Simulation summary

crystal, space group, case, method, nearest-neighbor Ar-Al distance (charge state +3) [Å], nearest-neighbor Ar-O distance (charge state 0) [Å], nearest-neighbor Ar-Al distance (charge state -2) [Å]
α-Al2O3, R-3c, interstitial Ar, r2SCAN, 2.12, 2.16, 2.01